{"compound": "Cs4GeCl6", "space_group": "R-3c", "method": "HSE", "calculated band gap [eV]": 4.7}
{"compound": "Ir2 Pd1 V2", "space_group": "P4/mbm", "method": "r²SCAN", "calculated band gap [eV]": 0.0}
{"compound": "γ-Li₃BN₂", "method": "HSE", "calculated band gap [eV]": 4.5}
{"compound": "CoAs2O6", "space_group": "P-31m", "method": "GW (G0W0@r2SCAN)", "calculated band gap [eV]": 3.9}